Simulation summary

1. CoSbTe (Pmn2_1): r2SCAN elastic stiffness constant C44 95.9 GPa, elastic stiffness constant C55 57.6 GPa, elastic stiffness constant C66 79.0 GPa